DFT results

r2SCAN shifted to the HSE06 gap predicts that RhIn3Rb3O8 [R-3m] has a static index of refraction (electronic only) of 1.99, an optical permittivity ε_opt of 3.99, an optical constant n at 589 nm of 2.03, a birefringence in the long-wavelength limit of 0.187, a birefringence (λ = 589 nm) of 0.271 and an absorption threshold for vertical transitions at α = 1 μm⁻¹ of 2.01 eV.